Relaxed structures from a DFT study of these cases:
- a Si dangling bond (backed by three C) with added CH3 near the interface of SiO2 on the polar faces of 4H-SiC
- a Si dangling bond (backed by three C) near the interface of SiO2 on the polar faces of 4H-SiC

They can include metastable forms and reference structures, such as a clean host or a free molecule. Learned potentials proposed many of the starting structures, and made any amorphous part.

A periodic cell (C92H10O63Si120), relaxed in r2SCAN:
285
Lattice="11.0972 0 0 -0.4268 11.089 0 -0.8096 0.6209 25.9901" pbc="T T T"
C 4.06 4.633 0.506
C 4.93 1.632 0.638
C 3.168 7.622 0.626
C 7.957 1.04 0.729
C 1.883 2.379 0.75
C 0.968 5.299 0.72
C 6.156 6.862 0.697
C 8.275 9.024 0.698
C 2.315 10.557 0.748
C 10.848 0.109 0.755
C 10.01 3.049 0.777
C 7.029 3.887 0.772
C 9.179 6.064 0.806
C 0.179 8.286 0.795
C 5.299 9.812 0.775
Si 3.623 2.895 1.227
Si 2.75 5.85 1.166
Si 6.592 2.172 1.342
Si 5.735 5.128 1.292
Si 7.851 7.319 1.347
Si 4.873 8.083 1.328
Si 1.891 8.816 1.335
Si 7.029 10.319 1.261
Si 1.456 0.658 1.37
Si 0.602 3.576 1.375
Si 8.733 4.314 1.382
Si -0.23 6.582 1.427
Si 9.98 9.497 1.371
Si 4.03 11.04 1.353
Si 9.63 1.362 1.486
C 2.742 5.839 3.12
C 6.586 2.147 3.228
C 3.612 2.894 3.156
C 5.721 5.108 3.191
C 7.868 7.315 3.229
C 4.87 8.068 3.211
C 1.896 8.802 3.224
C 7.026 10.308 3.183
C 4.026 11.032 3.233
C 1.461 0.664 3.252
C 9.594 1.384 3.322
C 0.611 3.605 3.255
C 8.728 4.352 3.255
C -0.23 6.568 3.281
C 9.993 9.518 3.252
Si 5.301 3.382 3.836
Si 2.332 4.121 3.815
Si 7.43 5.59 3.849
Si 4.439 6.337 3.818
Si 1.488 7.068 3.845
Si 6.582 8.567 3.83
Si 6.162 0.424 3.853
Si 3.176 1.174 3.85
Si 0.202 1.891 3.914
Si 8.29 2.628 3.882
Si 10.437 4.84 3.885
Si 9.574 7.8 3.882
Si 3.597 9.303 3.858
Si 0.611 10.023 3.874
Si 8.717 10.747 3.891
C 6.156 0.411 5.747
C 5.299 3.375 5.737
C 2.331 4.12 5.729
C 7.429 5.59 5.74
C 4.44 6.338 5.722
C 1.48 7.069 5.742
C 6.576 8.561 5.729
C 3.171 1.168 5.755
C 0.189 1.892 5.789
C 8.284 2.626 5.763
C 10.431 4.845 5.764
C 9.572 7.803 5.764
C 3.593 9.3 5.753
C 0.609 10.026 5.77
C 8.711 10.75 5.772
Si 1.469 0.664 6.402
Si 9.566 1.391 6.382
Si 6.572 2.131 6.372
Si 3.599 2.888 6.384
Si 0.627 3.624 6.378
Si 8.715 4.355 6.367
Si 5.715 5.105 6.355
Si 2.748 5.84 6.379
Si -0.229 6.574 6.369
Si 7.85 7.323 6.356
Si 4.869 8.063 6.365
Si 1.894 8.794 6.387
Si 9.997 9.528 6.394
Si 7.001 10.273 6.389
Si 4.022 11.021 6.387
C 8.714 4.351 8.243
C 5.706 5.105 8.238
C -0.23 6.578 8.245
C 7.842 7.329 8.23
C 1.464 0.666 8.294
C 9.562 1.388 8.255
C 6.564 2.12 8.255
C 3.596 2.881 8.286
C 0.629 3.625 8.258
C 2.74 5.838 8.278
C 4.865 8.06 8.261
C 1.889 8.794 8.278
C 9.994 9.533 8.278
C 6.996 10.275 8.281
C 4.016 11.016 8.286
Si 6.974 3.852 8.832
Si 9.14 6.11 8.82
Si 7.859 0.913 8.911
Si 4.864 1.646 8.939
Si 1.893 2.398 8.929
Si 10.024 3.103 8.852
Si 4.012 4.606 8.92
Si 1.035 5.343 8.914
Si 6.141 6.827 8.879
Si 3.167 7.561 8.919
Si 0.18 8.299 8.902
Si 8.278 9.043 8.898
Si 5.29 9.779 8.92
Si 2.314 10.516 8.924
Si -0.68 11.263 8.909
C 10.035 3.094 10.715
C 6.961 3.84 10.681
C 9.129 6.116 10.664
C 7.863 0.916 10.819
C 1.888 2.406 10.838
C 4.008 4.608 10.831
C 1.026 5.342 10.826
C 6.133 6.822 10.77
C 3.164 7.562 10.829
C 0.169 8.295 10.791
C 8.273 9.041 10.793
C 5.287 9.775 10.826
C 2.305 10.514 10.819
C -0.686 11.272 10.802
C 4.859 1.642 10.871
Si 8.708 4.351 11.098
Si 1.453 0.672 11.42
Si 6.589 2.152 11.444
Si 5.746 5.086 11.382
Si -0.293 6.561 11.389
Si 7.842 7.294 11.373
Si 1.868 8.787 11.443
Si 9.99 9.541 11.399
Si 6.998 10.275 11.437
Si 9.57 1.424 11.456
Si 3.582 2.897 11.507
Si 0.587 3.623 11.472
Si 2.733 5.845 11.479
Si 4.873 8.049 11.464
Si 4.003 10.987 11.491
C 8.711 4.332 12.821
C 1.458 0.677 13.279
C 5.789 5.066 13.256
C -0.343 6.54 13.27
C 7.835 7.268 13.261
C 1.841 8.776 13.33
C 9.986 9.56 13.274
C 6.995 10.276 13.323
C 9.57 1.455 13.44
C 6.609 2.157 13.367
C 0.552 3.633 13.444
C 2.744 5.864 13.4
C 4.883 8.035 13.406
C 4.002 10.962 13.423
C 3.572 2.913 13.474
Si 10.163 4.8 13.846
Si 7.604 5.435 13.788
Si 9.517 7.816 13.817
Si 8.334 2.877 13.884
Si 5.349 3.391 13.944
Si 4.533 6.275 13.939
Si 0.592 10.046 13.895
Si 8.699 10.783 13.931
Si 6.154 0.421 13.979
Si 3.152 1.138 13.971
Si 0.211 1.876 14.016
Si 1.343 7.057 13.97
Si 6.608 8.53 13.959
Si 2.246 4.195 14.081
Si 3.528 9.184 14.05
C 8.69 4.417 15.144
O 9.309 7.94 15.43
O 0.647 10.229 15.544
O 6.078 0.446 15.605
O 2.965 1.021 15.605
O 5.614 3.567 15.565
O 4.824 6.083 15.561
O 6.858 8.627 15.606
O 8.674 10.546 15.567
O 0.439 1.668 15.681
O 2.08 4.495 15.712
C 0.727 7.126 15.719
O 3.321 8.843 15.664
H 0.21 8.069 15.82
H -0.024 6.35 15.868
Si 8.364 9.047 16.13
Si 1.542 0.546 16.238
H 8.668 4.461 16.23
Si 5.269 4.83 16.509
H 1.355 7.088 16.572
H 10.432 1.736 17.11
Si 6.298 0.793 17.156
Si 2.574 5.053 17.165
Si 3.245 8.223 17.176
O 7.499 1.866 17.29
O 4.002 4.34 17.394
O 2.895 6.638 17.352
O 6.339 5.259 17.639
O 8.767 8.972 17.674
O 4.954 1.449 17.799
O 4.721 8.356 17.758
O 1.287 11.463 17.831
O 6.272 10.496 17.916
O 10.049 1.516 17.972
O 2.172 9.038 18.092
Si 8.651 2.179 18.384
O 1.611 4.559 18.365
O 8.805 3.797 18.513
O 9.034 6.494 18.674
Si 5.737 9.165 18.678
Si 8.475 7.998 18.927
Si 1.567 10.289 18.942
O 6.871 8.094 19.095
Si 4.627 2.228 19.19
Si 5.949 5.046 19.24
O 3.059 2.587 19.355
O 5.567 3.494 19.457
Si 8.773 5.1 19.474
Si 1.946 3.691 19.707
H 4.886 5.947 19.678
O 0.157 10.01 19.67
O 8.172 1.488 19.773
O 4.996 9.618 20.02
O 7.294 5.27 20.114
O 0.574 2.997 20.222
O 2.603 10.651 20.153
O 9.155 8.584 20.252
O 5.035 1.193 20.354
O 9.856 4.885 20.646
Si 4.134 10.786 20.7
Si -0.94 9.711 20.817
O 2.473 4.657 20.925
Si 8.694 1.177 21.267
Si -0.482 3.61 21.305
O 9.288 11.001 21.27
O 9.549 2.485 21.724
O 1.058 6.709 21.761
O -0.203 9.053 22.101
O 7.387 0.927 22.215
Si 1.665 5.266 22.2
O 4.546 10.67 22.261
O 0.429 4.227 22.517
Si 0.198 7.647 22.766
Si 5.653 11.542 23.082
O 9.963 6.807 23.198
O 2.532 5.546 23.534
O 5.245 1.6 23.826
O 8.832 4.463 24.092
O 1.136 7.91 24.065
O 4.088 3.705 24.216
O 9.761 2.032 24.311
O 5.089 5.988 24.316
O 3.934 8.176 24.268
O 6.671 8.258 24.272
O 2.383 10.107 24.328
O 8.72 10.368 24.328
O 6.18 10.679 24.329
O 0.003 11.249 24.323
O 2.637 1.571 24.352
Si 9.586 5.882 24.465
Si 3.683 5.183 24.617
Si 4.082 2.208 24.742
Si 5.322 7.514 24.819
Si 2.44 8.555 24.769
Si 7.323 9.672 24.838
Si 1.502 11.316 24.895
Si 9.634 11.626 24.881
Si 8.797 3.125 25.04
O 7.443 2.146 25.321
O -0.1 5.664 25.28
O 8.54 6.766 25.346
H 0.991 3.011 25.644
H 6.25 4.497 25.668
H -0.651 8.861 25.69
H 4.455 10.442 25.672

A periodic cell (C92H10O63Si120), relaxed in r2SCAN:
285
Lattice="11.0972 0 0 -0.4268 11.089 0 -0.8096 0.6209 25.9901" pbc="T T T"
C 4.053 4.638 0.501
C 4.924 1.636 0.634
C 3.161 7.627 0.622
C 7.95 1.045 0.726
C 1.875 2.384 0.746
C 0.961 5.304 0.717
C 6.148 6.866 0.693
C 8.268 9.029 0.696
C 2.307 10.562 0.745
C 10.84 0.114 0.752
C 10.003 3.054 0.774
C 7.021 3.892 0.769
C 9.172 6.069 0.803
C 0.172 8.291 0.792
C 5.292 9.817 0.772
Si 3.615 2.899 1.222
Si 2.742 5.855 1.162
Si 6.585 2.177 1.339
Si 5.728 5.133 1.288
Si 7.843 7.323 1.344
Si 4.866 8.087 1.325
Si 1.884 8.82 1.332
Si 7.022 10.323 1.258
Si 4.022 11.045 1.35
Si 1.448 0.663 1.367
Si 0.594 3.581 1.372
Si 8.726 4.319 1.379
Si -0.237 6.587 1.424
Si 9.973 9.502 1.368
Si 9.622 1.367 1.483
C 2.734 5.844 3.117
C 1.453 0.67 3.249
C 6.579 2.152 3.225
C 3.604 2.899 3.152
C 5.713 5.113 3.187
C 7.861 7.32 3.226
C 4.862 8.073 3.208
C 1.889 8.807 3.221
C 9.985 9.523 3.25
C 7.018 10.313 3.18
C 4.019 11.037 3.23
C 9.587 1.389 3.319
C 0.603 3.61 3.252
C 8.72 4.357 3.252
C -0.237 6.573 3.278
Si 3.168 1.18 3.847
Si 5.293 3.387 3.832
Si 2.324 4.126 3.812
Si 7.422 5.595 3.846
Si 4.431 6.342 3.814
Si 1.48 7.074 3.842
Si 6.575 8.572 3.827
Si 6.154 0.429 3.85
Si 0.195 1.896 3.911
Si 8.282 2.633 3.88
Si 10.429 4.845 3.882
Si 9.566 7.805 3.88
Si 3.589 9.308 3.855
Si 0.603 10.028 3.871
Si 8.71 10.752 3.888
C 6.148 0.417 5.744
C 5.292 3.38 5.734
C 2.323 4.126 5.726
C 7.421 5.595 5.737
C 4.432 6.343 5.719
C 1.472 7.075 5.74
C 6.568 8.566 5.726
C 3.163 1.174 5.751
C 0.181 1.898 5.787
C 8.277 2.631 5.761
C 10.423 4.85 5.762
C 9.565 7.808 5.762
C 3.585 9.305 5.75
C 0.601 10.031 5.767
C 8.704 10.755 5.77
Si 1.461 0.669 6.399
Si 9.559 1.396 6.379
Si 6.564 2.137 6.369
Si 3.591 2.893 6.38
Si 0.619 3.63 6.376
Si 8.707 4.361 6.365
Si 5.707 5.11 6.352
Si 2.74 5.845 6.376
Si -0.237 6.579 6.367
Si 7.843 7.328 6.354
Si 4.861 8.068 6.362
Si 1.886 8.8 6.384
Si 9.99 9.533 6.393
Si 6.993 10.278 6.386
Si 4.015 11.027 6.383
C 8.707 4.358 8.242
C 5.698 5.111 8.235
C -0.238 6.584 8.245
C 7.835 7.334 8.229
C 1.455 0.672 8.291
C 9.555 1.394 8.252
C 6.556 2.127 8.251
C 3.588 2.888 8.282
C 0.621 3.631 8.257
C 2.732 5.844 8.276
C 4.857 8.066 8.257
C 1.88 8.799 8.277
C 9.987 9.537 8.278
C 6.989 10.281 8.278
C 4.008 11.022 8.281
Si 10.016 3.108 8.85
Si 6.966 3.859 8.829
Si 9.134 6.116 8.821
Si 7.851 0.919 8.908
Si 4.857 1.653 8.935
Si 1.884 2.403 8.926
Si 4.003 4.612 8.917
Si 1.027 5.349 8.914
Si 6.133 6.832 8.874
Si 3.158 7.567 8.916
Si 0.172 8.304 8.903
Si 8.271 9.048 8.896
Si 5.282 9.785 8.915
Si 2.306 10.523 8.919
Si -0.689 11.268 8.908
C 10.026 3.098 10.713
C 6.954 3.848 10.679
C 9.125 6.122 10.669
C 7.854 0.923 10.816
C 1.879 2.411 10.835
C 3.999 4.614 10.828
C 1.019 5.347 10.828
C 6.124 6.827 10.764
C 3.155 7.568 10.824
C 0.163 8.298 10.797
C 8.265 9.047 10.79
C 5.279 9.782 10.82
C 2.298 10.522 10.812
C -0.695 11.275 10.802
C 4.852 1.65 10.864
Si 8.701 4.356 11.099
Si 1.444 0.677 11.417
Si 6.581 2.16 11.441
Si 5.737 5.092 11.379
Si -0.296 6.564 11.402
Si 7.832 7.299 11.367
Si 1.864 8.797 11.439
Si 9.981 9.545 11.402
Si 6.989 10.282 11.432
Si 9.561 1.429 11.454
Si 3.573 2.902 11.502
Si 0.577 3.626 11.47
Si 2.725 5.852 11.478
Si 4.864 8.055 11.455
Si 3.996 10.996 11.483
C 8.705 4.338 12.822
C 1.448 0.681 13.276
C 5.779 5.073 13.253
C -0.344 6.543 13.297
C 7.819 7.271 13.252
C 1.843 8.794 13.324
C 9.977 9.56 13.28
C 6.985 10.283 13.316
C 9.559 1.458 13.44
C 6.599 2.167 13.365
C 0.541 3.635 13.438
C 2.736 5.873 13.401
C 4.872 8.043 13.391
C 3.996 10.975 13.411
C 3.561 2.919 13.465
Si 7.593 5.438 13.786
Si 9.493 7.816 13.813
Si 8.324 2.882 13.883
Si 5.336 3.4 13.943
Si 10.155 4.802 13.854
Si 4.526 6.285 13.933
Si 6.591 8.537 13.948
Si 0.585 10.051 13.897
Si 8.687 10.785 13.931
Si 6.145 0.43 13.972
Si 3.143 1.146 13.965
Si 0.202 1.879 14.012
Si 1.353 7.085 13.97
Si 3.534 9.205 14.045
Si 2.234 4.197 14.071
C 8.677 4.417 15.146
O 9.239 7.924 15.427
O 0.644 10.23 15.545
O 6.064 0.451 15.595
O 2.956 1.029 15.599
O 5.585 3.582 15.566
O 4.819 6.106 15.555
H -0.118 7.836 15.608
O 6.815 8.641 15.598
O 8.654 10.544 15.567
O 0.427 1.669 15.677
O 2.061 4.471 15.701
C 0.792 7.277 15.722
O 3.383 8.902 15.669
Si 8.318 9.051 16.132
Si 1.535 0.551 16.235
H 8.651 4.46 16.232
H 0.466 6.355 16.202
H 1.286 7.901 16.431
Si 5.25 4.851 16.508
H 10.418 1.736 17.106
Si 2.537 5.071 17.144
Si 6.271 0.778 17.151
Si 3.244 8.22 17.155
O 7.478 1.843 17.296
O 2.797 6.659 17.268
O 3.977 4.387 17.396
O 6.326 5.268 17.636
O 8.728 8.968 17.672
O 4.93 1.443 17.79
O 4.716 8.266 17.773
O 1.277 11.474 17.828
O 6.219 10.465 17.898
O 10.032 1.513 17.966
O 2.219 9.074 18.098
Si 8.632 2.17 18.382
O 1.588 4.565 18.354
O 8.782 3.79 18.508
O 9.01 6.491 18.67
Si 5.702 9.134 18.677
Si 8.454 7.995 18.932
Si 1.566 10.304 18.941
O 6.855 8.098 19.126
Si 4.613 2.227 19.18
Si 5.934 5.046 19.235
O 3.047 2.594 19.342
O 5.557 3.491 19.436
Si 8.754 5.094 19.469
Si 1.933 3.697 19.692
H 4.87 5.941 19.682
O 0.152 10 19.652
O 8.162 1.48 19.772
O 4.938 9.606 20
O 7.278 5.264 20.113
O 0.565 2.999 20.211
O 9.155 8.579 20.246
O 2.574 10.682 20.172
O 5.029 1.193 20.344
O 9.842 4.881 20.637
Si 4.115 10.791 20.696
Si -0.941 9.708 20.806
O 2.462 4.661 20.912
Si 8.691 1.173 21.264
Si -0.49 3.609 21.296
O 9.287 10.998 21.261
O 9.545 2.481 21.718
O 1.051 6.711 21.755
O -0.203 9.055 22.093
O 7.386 0.924 22.215
Si 1.657 5.266 22.19
O 4.547 10.67 22.252
O 0.421 4.229 22.507
Si 0.194 7.65 22.761
Si 5.649 11.543 23.078
O 9.957 6.812 23.195
O 2.526 5.543 23.525
O 5.237 1.6 23.818
O 8.825 4.468 24.089
O 1.131 7.912 24.06
O 4.088 3.709 24.214
O 2.63 1.577 24.349
O 9.753 2.037 24.309
O 5.081 5.993 24.311
O 3.928 8.182 24.265
O 6.665 8.262 24.269
O 2.375 10.113 24.324
O 8.712 10.373 24.326
O 6.172 10.682 24.328
O -0.005 11.254 24.32
Si 9.58 5.887 24.461
Si 3.676 5.186 24.611
Si 4.076 2.211 24.738
Si 5.315 7.519 24.816
Si 2.434 8.561 24.765
Si 7.317 9.676 24.835
Si 1.495 11.322 24.892
Si 9.627 11.632 24.878
Si 8.789 3.13 25.036
O 7.435 2.151 25.318
O -0.107 5.669 25.277
O 8.535 6.771 25.343
H 0.983 3.016 25.641
H 6.243 4.502 25.664
H -0.659 8.866 25.687
H 4.448 10.447 25.669

A periodic cell (C92H10O63Si120, charge +2), relaxed in r2SCAN:
285
Lattice="11.0972 0 0 -0.4268 11.089 0 -0.8096 0.6209 25.9901" pbc="T T T"
C 4.054 4.63 0.494
C 4.926 1.629 0.627
C 3.166 7.621 0.612
C 10.845 0.106 0.743
C 7.957 1.039 0.709
C 1.878 2.378 0.738
C 0.958 5.29 0.695
C 6.156 6.858 0.685
C 8.275 9.022 0.688
C 2.312 10.557 0.735
C 10.004 3.043 0.764
C 7.022 3.882 0.76
C 9.182 6.055 0.78
C 0.18 8.285 0.783
C 5.296 9.81 0.762
Si 3.617 2.895 1.214
Si 2.748 5.856 1.153
Si 7.022 10.319 1.246
Si 6.58 2.17 1.33
Si 5.727 5.128 1.278
Si 7.842 7.327 1.338
Si 4.869 8.083 1.315
Si 1.892 8.819 1.323
Si 4.023 11.041 1.34
Si 1.451 0.657 1.358
Si 0.59 3.57 1.366
Si 8.726 4.308 1.37
Si -0.233 6.593 1.422
Si 9.975 9.5 1.361
Si 9.626 1.359 1.476
C 3.608 2.89 3.146
C 2.736 5.835 3.11
C 1.458 0.662 3.242
C 6.585 2.142 3.217
C 0.607 3.602 3.245
C 8.725 4.349 3.244
C 5.717 5.104 3.18
C 7.868 7.31 3.218
C 4.867 8.065 3.2
C 1.894 8.8 3.215
C 9.992 9.514 3.244
C 7.025 10.305 3.171
C 4.024 11.029 3.223
C 9.592 1.381 3.314
C -0.232 6.564 3.27
Si 6.156 0.422 3.846
Si 3.171 1.173 3.842
Si 5.294 3.38 3.826
Si 2.327 4.12 3.807
Si 7.424 5.587 3.841
Si 4.434 6.336 3.809
Si 1.487 7.071 3.839
Si 6.577 8.567 3.821
Si 0.198 1.889 3.907
Si 8.285 2.626 3.874
Si 10.431 4.837 3.877
Si 9.569 7.803 3.877
Si 3.593 9.303 3.85
Si 0.608 10.023 3.867
Si 8.713 10.746 3.883
C 6.154 0.407 5.739
C 3.169 1.164 5.747
C 5.297 3.37 5.727
C 2.328 4.117 5.722
C 7.426 5.586 5.732
C 4.437 6.334 5.713
C 1.478 7.066 5.735
C 6.574 8.556 5.72
C 3.591 9.296 5.745
C 0.187 1.889 5.783
C 8.282 2.622 5.756
C 10.429 4.842 5.757
C 9.571 7.799 5.758
C 0.608 10.023 5.763
C 8.71 10.746 5.766
Si 5.713 5.098 6.348
Si 1.469 0.659 6.398
Si 9.566 1.387 6.378
Si 6.571 2.126 6.366
Si 3.598 2.882 6.378
Si 0.625 3.619 6.375
Si 8.714 4.35 6.362
Si 2.747 5.833 6.374
Si -0.229 6.569 6.365
Si 7.85 7.317 6.351
Si 4.868 8.057 6.359
Si 1.893 8.789 6.383
Si 9.999 9.523 6.391
Si 7.001 10.268 6.385
Si 4.022 11.016 6.382
C 6.561 2.117 8.249
C 8.711 4.349 8.239
C 5.702 5.102 8.23
C -0.232 6.576 8.242
C 7.84 7.326 8.225
C 1.461 0.664 8.289
C 9.559 1.385 8.252
C 3.593 2.879 8.279
C 0.626 3.623 8.256
C 2.737 5.836 8.272
C 4.862 8.057 8.253
C 1.886 8.791 8.274
C 9.992 9.529 8.275
C 6.993 10.272 8.275
C 4.013 11.013 8.279
Si 6.972 3.847 8.829
Si 9.143 6.106 8.821
Si 7.858 0.907 8.911
Si 4.864 1.641 8.938
Si 1.892 2.392 8.929
Si 10.023 3.098 8.854
Si 4.01 4.6 8.919
Si 1.035 5.339 8.918
Si 6.14 6.821 8.875
Si 3.166 7.556 8.918
Si 0.181 8.293 8.906
Si 8.279 9.037 8.899
Si 5.289 9.773 8.917
Si 2.314 10.512 8.921
Si -0.68 11.257 8.912
C 10.033 3.087 10.719
C 6.957 3.838 10.677
C 9.13 6.115 10.666
C 7.86 0.914 10.816
C 1.884 2.404 10.835
C 4.003 4.606 10.826
C 1.024 5.339 10.828
C 6.128 6.819 10.761
C 3.16 7.56 10.823
C 0.168 8.29 10.796
C 8.27 9.038 10.789
C 5.283 9.773 10.818
C 2.303 10.514 10.811
C -0.691 11.268 10.802
C 4.856 1.641 10.864
Si 8.696 4.355 11.102
Si 1.446 0.672 11.425
Si 5.737 5.088 11.385
Si -0.295 6.558 11.412
Si 7.832 7.294 11.374
Si 1.866 8.791 11.448
Si 9.983 9.539 11.411
Si 6.991 10.276 11.441
Si 9.562 1.422 11.47
Si 6.582 2.154 11.451
Si 3.576 2.898 11.514
Si 0.58 3.622 11.483
Si 2.727 5.847 11.488
Si 4.866 8.05 11.464
Si 3.998 10.99 11.493
C 8.72 4.319 12.824
C 1.456 0.672 13.277
C 5.79 5.06 13.252
C -0.337 6.532 13.3
C 7.827 7.257 13.251
C 1.85 8.783 13.326
C 9.984 9.549 13.283
C 6.992 10.271 13.317
C 9.566 1.445 13.443
C 6.606 2.156 13.368
C 0.549 3.625 13.438
C 2.744 5.864 13.403
C 4.881 8.032 13.39
C 4.003 10.963 13.412
C 3.569 2.911 13.468
Si 7.598 5.429 13.796
Si 9.497 7.808 13.827
Si 8.327 2.873 13.897
Si 10.16 4.794 13.866
Si 4.532 6.277 13.946
Si 0.59 10.044 13.909
Si 8.691 10.774 13.945
Si 6.149 0.42 13.987
Si 3.148 1.138 13.976
Si 0.208 1.871 14.027
Si 5.342 3.392 13.957
Si 1.357 7.079 13.986
Si 6.596 8.529 13.96
Si 2.237 4.192 14.087
Si 3.538 9.195 14.059
C 8.678 4.412 15.149
O 9.235 7.911 15.433
O 0.649 10.227 15.549
O 6.065 0.44 15.601
O 2.962 1.019 15.603
O 5.601 3.579 15.569
O 4.834 6.095 15.556
H -0.105 7.867 15.606
O 6.818 8.631 15.601
O 8.658 10.53 15.573
O 0.439 1.664 15.68
O 2.052 4.469 15.705
C 0.783 7.273 15.728
O 3.383 8.883 15.67
H 8.649 4.457 16.235
H 0.419 6.355 16.189
Si 8.32 9.04 16.151
Si 1.542 0.544 16.251
Si 5.255 4.843 16.523
H 1.283 7.866 16.459
H 10.441 1.756 17.141
Si 6.283 0.765 17.165
Si 2.535 5.06 17.157
Si 3.252 8.209 17.169
O 7.494 1.827 17.285
O 2.8 6.648 17.262
O 3.974 4.369 17.387
O 6.327 5.263 17.646
O 8.736 8.957 17.683
O 4.942 1.429 17.799
O 4.727 8.255 17.769
O 1.285 11.468 17.837
O 6.234 10.446 17.895
O 10.04 1.502 17.983
O 2.222 9.066 18.096
Si 8.637 2.163 18.385
O 1.587 4.551 18.36
O 8.784 3.783 18.497
O 9.017 6.48 18.668
Si 5.71 9.121 18.683
Si 8.46 7.98 18.944
Si 1.569 10.292 18.95
O 6.86 8.082 19.132
Si 4.62 2.215 19.19
O 3.053 2.58 19.339
Si 5.941 5.036 19.252
O 5.562 3.481 19.439
Si 8.762 5.083 19.467
O 0.15 9.987 19.645
Si 1.937 3.678 19.698
H 4.876 5.931 19.697
O 8.154 1.476 19.772
O 4.94 9.597 19.998
O 7.29 5.251 20.12
O 0.573 2.978 20.221
O 2.573 10.666 20.18
O 9.159 8.563 20.259
O 5.029 1.181 20.356
O 9.854 4.867 20.631
Si 4.115 10.777 20.698
Si -0.941 9.703 20.802
O 2.466 4.647 20.916
Si 8.692 1.166 21.26
Si -0.487 3.595 21.294
O 9.288 10.992 21.259
O 9.543 2.474 21.723
O 1.059 6.707 21.75
O -0.195 9.06 22.094
O 7.392 0.912 22.22
Si 1.656 5.257 22.182
O 4.548 10.65 22.256
O 0.416 4.226 22.512
Si 0.201 7.651 22.744
Si 5.651 11.527 23.067
O 9.961 6.813 23.183
O 2.521 5.536 23.527
O 5.244 1.582 23.823
O 8.819 4.465 24.086
O 1.131 7.907 24.057
O 4.102 3.702 24.212
O 2.628 1.579 24.346
O 9.755 2.027 24.305
O 5.089 5.983 24.309
O 3.936 8.176 24.259
O 6.684 8.242 24.27
O 2.389 10.11 24.32
O 8.721 10.358 24.322
O 6.173 10.667 24.328
O 0 11.243 24.313
Si 9.582 5.881 24.432
Si 3.68 5.179 24.592
Si 4.08 2.202 24.721
Si 2.439 8.554 24.744
Si 5.322 7.511 24.798
Si 7.322 9.666 24.818
Si 1.501 11.316 24.874
Si 9.632 11.62 24.861
Si 8.79 3.12 25.02
O 7.436 2.139 25.315
O -0.112 5.681 25.276
O 8.553 6.769 25.344
H 0.986 3.011 25.632
H 6.243 4.49 25.655
H -0.651 8.857 25.678
H 4.453 10.438 25.659
